When Co₂GeS₄ in I4̄2m, no. 121 is calculated with PBEsol, the E_f is -0.3 eV atom⁻¹. We ran PBE0@PBE on LuTlSe₂ in R3̄m, no. 166 and found that its calculated band-gap energy is 2.0 eV.